{"formula": "Cr3Co3C", "sg": "Fd-3m", "xc": "DFT (r2SCAN)", "formation energy from the elements [eV atom⁻¹]": 0.15}
{"formula": "fluorite CdF2", "xc": "DFT (r2SCAN)", "formation energy from the elements [eV atom⁻¹]": -2.50, "lab value": "formation enthalpy = -690 kJ/mol (298 K)"}
{"formula": "trigonal TiGeMoS4", "sg": "P321", "xc": "r2SCAN+rVV10", "formation energy from the elements [eV atom⁻¹]": -0.98}
{"formula": "antiperovskite Ca3SnO", "sg": "Pm-3m", "xc": "DFT (r2SCAN)", "formation energy from the elements [eV atom⁻¹]": -1.81}
{"formula": "tetragonal NiPd2Ag", "sg": "P4/mmm", "xc": "DFT (r2SCAN)", "formation energy from the elements [eV atom⁻¹]": 0.07}
{"formula": "rhombohedral Mg2Ta2O5", "sg": "R-3", "xc": "DFT (r2SCAN)", "formation energy from the elements [eV atom⁻¹]": -2.78}
{"formula": "trigonal Mg3TiO5", "sg": "P3", "xc": "DFT (r2SCAN)", "formation energy from the elements [eV atom⁻¹]": -3.06}
{"formula": "monoclinic Ni3CuGeSi3", "sg": "Pm", "xc": "r2SCAN+rVV10", "formation energy from the elements [eV atom⁻¹]": -0.27}
{"formula": "Bi2WTe5", "sg": "P3", "xc": "r2SCAN+rVV10", "formation energy from the elements [eV atom⁻¹]": -0.07}
{"formula": "tetragonal Cs2MnVSe4", "sg": "P4_222", "xc": "r2SCAN+rVV10", "formation energy from the elements [eV atom⁻¹]": -1.16}
{"formula": "monoclinic MgTa2N4", "sg": "P2/c", "xc": "DFT (r2SCAN)", "formation energy from the elements [eV atom⁻¹]": -1.16}
{"formula": "tetragonal CaSO4", "sg": "I-4", "xc": "DFT (r2SCAN)", "formation energy from the elements [eV atom⁻¹]": -2.25, "lab value": "CaSO4 (insoluble anhydrite, Cmcm): formation enthalpy = -1434.1 kJ/mol (298.15 K)"}
{"formula": "rhombohedral Cu4Si3", "sg": "R-3m", "xc": "DFT (r2SCAN)", "formation energy from the elements [eV atom⁻¹]": 0.01}
{"formula": "orthorhombic Hf6AlP2", "sg": "Ibam", "xc": "r2SCAN+rVV10", "formation energy from the elements [eV atom⁻¹]": -0.84}
{"formula": "triclinic BiNi2TiO6", "sg": "P1", "xc": "r2SCAN+U+rVV10", "formation energy from the elements [eV atom⁻¹]": -1.79}
{"formula": "monoclinic TiV2O6", "sg": "C2/m", "xc": "r2SCAN+U", "formation energy from the elements [eV atom⁻¹]": -2.72}
{"formula": "triclinic CuMoF5", "sg": "P-1", "xc": "r2SCAN+U", "formation energy from the elements [eV atom⁻¹]": -2.35}
{"formula": "RuV2O6", "sg": "P-1", "xc": "r2SCAN+U", "formation energy from the elements [eV atom⁻¹]": -2.07}
{"formula": "triclinic Zr2IrSn", "sg": "P-1", "case": "spin polarization neglected", "xc": "DFT (r2SCAN)", "formation energy from the elements [eV atom⁻¹]": -0.79}
{"formula": "triclinic RaSnWO6", "sg": "P-1", "xc": "DFT (r2SCAN)", "formation energy from the elements [eV atom⁻¹]": -2.44}
{"formula": "monoclinic CrP2N4", "sg": "P2/c", "xc": "r2SCAN+rVV10", "formation energy from the elements [eV atom⁻¹]": -0.47}
{"formula": "hexagonal CaPtH6", "sg": "P6_3mc", "xc": "DFT (r2SCAN)", "formation energy from the elements [eV atom⁻¹]": -0.47}
{"formula": "Y3CrN5", "sg": "Pnma", "case": "no spin", "xc": "DFT (r2SCAN)", "formation energy from the elements [eV atom⁻¹]": -1.40}
{"formula": "triclinic MgSO2", "sg": "P-1", "xc": "r2SCAN+rVV10", "formation energy from the elements [eV atom⁻¹]": -1.97}